According to r2SCAN, an extra rhodium atom in amorphous SiOₓ where x = 1.5 (charge +1, mean over cells' lowest sites) (remark: this method missed its lab check; the glass is a bond-switching model) has a first-neighbour distance of the Rh atom of 2.17 Å.